Calculated properties

Q: What does optB86b-vdW on r2SCAN geometries give for vanadium diffusing by the vacancy mechanism in intermetallic OsAl [Pm-3m] (Al-site substitutional–vacancy pair, vacancy also on the Al site) (remark: not checked against measurements; a lower, disordered structure isn't counted; in the lowest pair an atom of Os has filled the Al vacancy and left its own site empty)?
A: The solute-vacancy binding energy (positive if they attract) is -0.01 eV.